Computed values

Task: estimate the DFT (r2SCAN) result for the (11-26) surface of Sc3B4S (P-6m2).
Answer: work function φ 3.52 eV

Q: What does DFT (r2SCAN) give for the (021) surface of NbGe2 (Cmcm)?
A: The work function φ is 4.64 eV.

Task: estimate the DFT (PBEsol) result for MgCoIn2(111) (P42/mnm) (without spin polarization).
Answer: work function φ 3.88 eV

Task: estimate the DFT (r2SCAN) result for V5Ga2C3(01-18) (R-3m).
Answer: work function φ 3.79 eV

Task: estimate the DFT (r2SCAN) result for the (0001) surface of Rh6Sn5Bi (P-6).
Answer: work function φ 4.37 eV

Q: What does r²SCAN+rVV10 give for BaTaO3(210) (Pm-3m)?
A: The work function φ is 2.23 eV.

Q: What does DFT (r2SCAN) give for SmReCo(101) (Imma)?
A: The work function φ is 2.49 eV.

Q: What does DFT (r2SCAN) give for the (101) surface of L10 FePd (P4/mmm)?
A: The work function φ is 4.61 eV.

Q: What does DFT (r2SCAN) give for Sc2ReTc3(21-30) (P63/mmc)?
A: The work function φ is 3.90 eV.

Q: What does DFT (PBEsol) give for BaPd2Ge2(102) (I4/mmm)?
A: The work function φ is 3.66 eV.

Q: What does DFT (r2SCAN) give for V3MoN4(10-14) (P63/mmc)?
A: The work function φ is 3.85 eV.

Q: What does DFT-LDA give for TiNb4Al(110) (P4/mmm)?
A: The work function φ is 4.81 eV.

Q: What does DFT (r2SCAN) give for TiNiPd2(111) (P4/mmm) (without spin polarization)?
A: The work function φ is 4.97 eV.

Task: estimate the DFT (PBEsol) result for Pt2BeGa2(01-11) (P-3m1).
Answer: work function φ 4.72 eV

Task: estimate the DFT (r2SCAN) result for Ni2Be3Si(0001) (R-3m) (without spin polarization).
Answer: work function φ 4.84 eV

Q: What does DFT (PBEsol) give for the (100) surface of Mo3Ir (Pm-3n)?
A: The work function φ is 4.58 eV.